* N2H4* + O* → NH2NH* + OH* on Ru(0001) (11.8 O/nm² precoverage), slab cell with a surface area of 1.02 nm²: rev-vdW-DF2 (remark: this method missed its lab check on clean surfaces' barriers; the barrier may be too low, as DFT didn't follow the whole path) activation energy Ea (reference: reactants adsorbed separately) 0.87 eV, activation energy of the reverse reaction from the separately adsorbed products 1.18 eV, TS energy shift, covered minus clean surface, gas-referenced 1.78 eV